First-principles data

According to r²SCAN+rVV10, In(101) on top of TaAs2(10-1), lattice match 2 has a separation work of 1.18 J m-2, a shortest distance across the interface of 2.78 Å and a work function difference (In minus TaAs2) of -1.12 eV.
At the r²SCAN+rVV10 level, Na(110) on top of Ti3B4(001) shows a separation work of 0.878 J m-2, a shortest distance across the interface of 3.39 Å and a work function difference (Na minus Ti3B4) of -0.991 eV.
According to r²SCAN+rVV10, ZrS3(001) on top of HfS3(001) has a separation work of 0.346 J m-2, a shortest distance across the interface of 3.61 Å and a dipole-induced potential shift at the interface of 0.00788 eV.
According to r²SCAN+rVV10, Pt2Si(112) on top of MgCu2(110) has a separation work of 3.31 J m-2, a shortest distance across the interface of 2.26 Å and a work function difference (Pt2Si minus MgCu2) of 1.24 eV.
According to r²SCAN+rVV10, NdPt2(111) on top of AlN(11-20) (remark: this method failed a lab check: work of separation) has a separation work of 2.12 J m-2.
At the r²SCAN+rVV10 level, Nb3Au(100) on top of Bi2O3(010) (remark: this method failed a lab check: work of separation) shows a separation work of 1.98 J m-2.
According to r²SCAN+rVV10, AlGaN2(100) [wurtzite (11-20)] on top of Sr3SiO5(110) has a separation work of 1.55 J m-2, a shortest distance across the interface of 1.79 Å and a dipole-induced potential shift at the interface of 2.91 eV.
According to r²SCAN+rVV10, K3OI(100) on top of rhombohedral Al2O3(11-23) has a separation work of 2.02 J m-2, a shortest distance across the interface of 1.74 Å and a dipole-induced potential shift at the interface of -2.63 eV.
According to r²SCAN+rVV10, Cr(110) on YVO4(100) (zircon structure) (remark: this method failed a lab check: a work of adhesion's change between two substrates) has an ideal work of separation (W_sep) of 1.46 J m-2, a metal–substrate work of adhesion W_a (not exceeding 2σ_metal) of 1.46 J m-2 and a contact angle (CA) of 122 degrees.
At the r²SCAN+rVV10 level, R-3m Bi2GeTe4(0001) on R-3m Bi2Te3(0001) shows a separation work of 0.315 J m-2, a shortest distance across the interface of 3.93 Å and a dipole-induced potential shift at the interface of 0.0580 eV.
At the r²SCAN+rVV10 level, Cr(110) on Ta-ended TaN(10−12) (tungsten carbide structure) shows an ideal work of separation (W_sep) of 3.67 J m-2, a metal–substrate work of adhesion W_a (not exceeding 2σ_metal) of 3.67 J m-2, a contact angle (CA) of 80.2 degrees and an interface spacing of 2.15 Å.
According to r²SCAN+rVV10, InAs(110) on top of BaAgP(10-12) has a separation work of 1.11 J m-2, a shortest distance across the interface of 2.56 Å and a dipole-induced potential shift at the interface of 1.53 eV.